DFT results

Sc2WAl3 (R-3m) by DFT-r2SCAN → formation energy -0.40 eV per atom